Simulation summary

Within DFT (r2SCAN), trigonal potassium indium tungstate in P-3m1, trigonal is found to have an electron effective mass m* of 4.40 m₀. Within r²SCAN+rVV10, monoclinic Cs2LuP2S7 in C2, monoclinic is found to have an electron effective mass m* of 1.10 m₀. Within r²SCAN+rVV10, cubic Cs4CaCd3Br12 in Im-3m, cubic is found to have an electron effective mass m* of 0.29 m₀. Within DFT (r2SCAN), orthorhombic LiBaYO3 in Cmcm, orthorhombic is found to have an electron effective mass m* of 0.59 m₀. monoclinic BaS2F10 in C2/c, monoclinic was studied in r²SCAN+rVV10, where its electron effective mass m* equals 6.20 m₀. tetragonal copper cobalt tin selenide in I-4, tetragonal was studied in DFT (r2SCAN), where its electron effective mass m* equals 0.39 m₀. SrGeN2 in C2/c was studied in DFT (r2SCAN), where its electron effective mass m* equals 0.52 m₀. Within r²SCAN+rVV10, FrSnBr3 in Pm-3m is found to have an electron effective mass m* of 0.26 m₀.